DFT results

* Cu₂CN₂ in I4/mmm, No. 139, -1.5% biaxial strain parallel to (100): DFT-PBEsol ΔE vs. the undeformed cell 3.196 meV per atom, average in-plane stress (tensile positive) -2.716 GPa